Simulation summary

Q: What does r2SCAN give for the (100) surface plane of potassium metavanadate (KVO3) (Pbcm, no. 57) (outermost layer O, subsurface O, V and O)?
A: The specific surface energy is 0.45 J/m^2.

Q: What does r2SCAN give for the (001) surface of Cs2(UO2)2(SO4)3 (P-421m) (ending in half a plane of Cs over Cs)?
A: The specific surface energy is 0.15 J/m^2.

Q: What does r2SCAN give for the (10-10) surface of Sc3As2S (P-3m1) (ending in Sc (out of ScAs) over As (out of ScAs) and ScS)?
A: The specific surface energy is 1.38 J/m^2.

Task: estimate the r²SCAN+rVV10 result for the (10-11) surface plane of CaMg2Sb2 (P-3m1, no. 164) (outermost layer Mg, subsurface Sb).
Answer: specific surface energy 0.57 J/m^2

Q: What does r²SCAN+rVV10 give for the (101) surface plane of BiIn2Te4 (P4/nnc, no. 126) (outermost layer a half layer of Te, subsurface a half layer of In, a half layer of Te and Te)?
A: The specific surface energy is 0.37 J/m^2.

Q: What does r²SCAN+U give for the (01-15) surface plane of BaNi2(PO4)2 (R-3, no. 148) (outermost layer O, subsurface O)?
A: The specific surface energy is 0.86 J/m^2.

Q: What does r2SCAN give for the (100) surface plane of CsLaP4O12 (P21, no. 4) (outermost layer O, subsurface a half layer of O and PO)?
A: The specific surface energy is 0.48 J/m^2.

Task: estimate the r2SCAN result for the (010) surface of RuB2 (Pmmn) (ending in half a plane of Ru over B).
Answer: specific surface energy 3.50 J/m^2

Q: What does r2SCAN give for the (010) surface of Sr2CaMoO6 (P21/c) (ending in O over O and Sr)?
A: The specific surface energy is 1.07 J/m^2.

Task: estimate the r2SCAN result for the (010) surface of TiW4B6 (Cmmm) (ending in B over W, W, B and B).
Answer: specific surface energy 2.69 J/m^2

Q: What does r²SCAN+rVV10 give for the (100) surface of Ca2YGaTe5 (Cmc21) (ending in Ca2YGaTe5 over Ca2YGaTe5)?
A: The specific surface energy is 0.74 J/m^2.

In experiments on TiO2 (rutile, P42/mnm), the mean surface energy is 2.2 J/m² (calorimetry).
Q: What does r2SCAN give for the (001) surface plane of bronze-phase titanium dioxide (outermost layer O, subsurface O and Ti2O)?
A: The specific surface energy is 0.62 J/m^2.

Task: estimate the r²SCAN+rVV10 result for the (001) surface plane of Cs6GaSb3 (P21/m, no. 11) (outermost layer Cs, subsurface Cs and Sb).
Answer: specific surface energy 0.34 J/m^2

Q: What does r2SCAN give for the (100) surface of PrCoGa (Pnma) (ending in Pr over Co)?
A: The specific surface energy is 1.35 J/m^2.

Q: What does r2SCAN give for the (101) surface plane of TiNiSi-type MnCoSi (outermost layer MnSi, subsurface Mn)?
A: The specific surface energy is 1.88 J/m^2.

Task: estimate the r²SCAN+rVV10 result for the (1-11) surface plane of Au2SnF8 (P-1, no. 2) (outermost layer F, subsurface F and AuF).
Answer: specific surface energy 0.54 J/m^2

Task: estimate the r2SCAN result for the (110) surface of BiNbO4 (Cmc21) (ending in O over Bi, O and O).
Answer: specific surface energy 0.70 J/m^2

Q: What does r2SCAN give for the (211) surface plane of CaCu4P2 (P42/mnm, no. 136) (outermost layer Cu, subsurface CuP)?
A: The specific surface energy is 1.00 J/m^2.

Q: What does r2SCAN give for the (110) surface of YGe2 (Cmcm) (ending in Ge over Ge and Y)?
A: The specific surface energy is 1.10 J/m^2.

Task: estimate the r2SCAN result for the (110) surface plane of Gd2Cu2In (P4/mbm, no. 127) (outermost layer a half layer of In, subsurface Gd).
Answer: specific surface energy 1.33 J/m^2

Q: What does r2SCAN give for the (101) surface of UPb (I41/amd) (ending in Pb over U)?
A: The specific surface energy is 0.92 J/m^2.

Q: What does r²SCAN+rVV10 give for the (100) surface plane of Ba2SnSbSe5 (Cmc21, no. 36) (outermost layer Ba2SnSbSe5, subsurface Ba2SnSbSe5)?
A: The specific surface energy is 0.53 J/m^2.

Q: What does r²SCAN+rVV10 give for the (11-20) surface of ZnIn4P4S (R3m) (ending in ZnIn4P4S over ZnIn4P4S)?
A: The specific surface energy is 0.78 J/m^2.

Q: What does r2SCAN give for the (110) surface plane of Gd2Au2Sn (P4/mbm, no. 127) (outermost layer a half layer of Sn, subsurface Gd)?
A: The specific surface energy is 1.13 J/m^2.